Calculated properties

r²SCAN+rVV10 predicts that C13H14CdCl2N2 in P2/c has a valence-band density-of-states effective mass of 3.6 m_0, a VB effective density of states at 300 K of 1.7e+20 per cm³ and a ΔE(VB1–VB2) of 0.00 eV.